- Pd2GaSb in Pmn21: revPBE density of states within about 0.2 eV of the Fermi level 0.289 states/eV per atom
- Au3Bi in Pmmn, (100) surface, 9.1 Å film: DFT (PBE) density of states within about 0.2 eV of the Fermi level 0.369 states/eV per atom
- FeCo3(111) surface in Pm-3m, d_slab = 8.0 Å: DFT (PBEsol) density of states within about 0.2 eV of the Fermi level 1.030 states/eV per atom, spin polarisation near the Fermi level -61.74 %, largest spin moment on one atom 2.713 μB
- face-centered cubic palladium(111) surface, d_slab = 8.9 Å: WC density of states within about 0.2 eV of the Fermi level 2.194 states/eV per atom
- Fe2CoPd(110) surface in P4/mmm, d_slab = 7.6 Å: DFT (PBE) density of states within about 0.2 eV of the Fermi level 0.902 states/eV per atom, largest spin moment on one atom 2.977 μB
- Ta2VC3 in Immm: DFT (PBE) density of states within about 0.2 eV of the Fermi level 0.422 states/eV per atom
- Y2Re2AlSb in Amm2: DFT (PBE) density of states within about 0.2 eV of the Fermi level 0.685 states/eV per atom
- NiCu2(100) surface in Immm, d_slab = 6.2 Å: DFT-LDA (remark: doubtful) density of states within about 0.2 eV of the Fermi level 0.677 states/eV per atom
- ScHfCo2 in Fm-3m, (110) surface, 8.9 Å film: DFT (PBE) density of states within about 0.2 eV of the Fermi level 0.712 states/eV per atom, spin polarisation near the Fermi level -4.33 %, largest spin moment on one atom 0.292 μB
- TiIrSi2 in Pmc21, (010) surface, 9.3 Å film: DFT (PBE) density of states within about 0.2 eV of the Fermi level 0.694 states/eV per atom
- PtNi2(001) surface in P2/m, d_slab = 18.8 Å: vdW-DF-cx density of states within about 0.2 eV of the Fermi level 1.642 states/eV per atom, spin polarisation near the Fermi level -64.02 %, largest spin moment on one atom 0.799 μB
- CoNiCuAl3(010) surface in Amm2, d_slab = 6.1 Å: DFT (PBEsol) density of states within about 0.2 eV of the Fermi level 0.484 states/eV per atom
- NbWS2Te2 in Cm, 2D sheet, 2-layer stack: r2SCAN+D3(BJ) density of states within about 0.2 eV of the Fermi level 0.580 states/eV per atom
- V3B4 in Immm: r2SCAN meta-GGA density of states within about 0.2 eV of the Fermi level 0.378 states/eV per atom
- 3R-NbSe2 in R3m, sheet, 4 layers: DFT (PBEsol) density of states within about 0.2 eV of the Fermi level 0.874 states/eV per atom
- MgTaN2, (110) thin film, ≈9-Å-thick layer, film plane {100} in the underlying cubic frame, outermost Mg exchanged for Cd: WC density of states within about 0.2 eV of the Fermi level 0.281 states/eV per atom
- LiRh2As in Fm-3m, (110) surface, 10.3 Å film: BLYP density of states within about 0.2 eV of the Fermi level 0.494 states/eV per atom
- W2MoN3(11-20) surface in P-6m2, d_slab = 5.7 Å: r2SCAN meta-GGA density of states within about 0.2 eV of the Fermi level 0.296 states/eV per atom
- ZrTaC2(110) surface in P4/mmm, d_slab = 6.9 Å: DFT (PBE) density of states within about 0.2 eV of the Fermi level 0.289 states/eV per atom
- TaW2(10-10) surface in P-3m1, d_slab = 7.9 Å: revPBE density of states within about 0.2 eV of the Fermi level 0.981 states/eV per atom
- nickel disilicide (NiSi2) in Fm-3m, (111) surface, d_slab = 15.7 Å: DFT-LDA density of states within about 0.2 eV of the Fermi level 0.332 states/eV per atom
- TaWSi4, (010) thin film, ~8 Å slab cut parallel to {001} of the tetragonal parent structure, with Al occupying the outermost Si sites: DFT (PBEsol) (remark: doubtful) density of states within about 0.2 eV of the Fermi level 0.510 states/eV per atom
- GaTa4Se8 in F-43m, (001) surface, 5.2 Å film: DFT (PBEsol) density of states within about 0.2 eV of the Fermi level 0.648 states/eV per atom
- TaWO4 in Cmmm: r2SCAN meta-GGA density of states within about 0.2 eV of the Fermi level 0.428 states/eV per atom
- In2NSb(11-20) surface in R3m, d_slab = 7.8 Å: PBEsol+D3(BJ) (remark: doubtful) density of states within about 0.2 eV of the Fermi level 0.152 states/eV per atom
- Fe4Co in I4/m, (110) surface, 9.0 Å film: BLYP density of states within about 0.2 eV of the Fermi level 0.765 states/eV per atom, spin polarisation near the Fermi level -55.24 %, largest spin moment on one atom 3.047 μB
- HfTa2Si6(001) surface in C222, d_slab = 19.9 Å: DFT (PBE) density of states within about 0.2 eV of the Fermi level 0.391 states/eV per atom
- C14 Laves phase CaLi2(10-10) surface, d_slab = 10.6 Å: r2SCAN meta-GGA density of states within about 0.2 eV of the Fermi level 0.705 states/eV per atom
- PdTa2S4Se2 in Cm, 2D sheet, 2-layer stack: DFT (PBEsol) density of states within about 0.2 eV of the Fermi level 0.148 states/eV per atom
- LiRuGa2(110) surface in Fm-3m, d_slab = 6.4 Å: optB88-vdW density of states within about 0.2 eV of the Fermi level 0.485 states/eV per atom
- iron digermanide (FeGe2) in I4/mcm, (101) surface, d_slab = 3.7 Å: DFT (PBEsol) (remark: not the ground state) density of states within about 0.2 eV of the Fermi level 0.695 states/eV per atom, spin polarisation near the Fermi level -27.38 %, largest spin moment on one atom 1.677 μB
- B2 PdCu(110) surface, d_slab = 8.5 Å: WC (remark: doubtful) density of states within about 0.2 eV of the Fermi level 0.730 states/eV per atom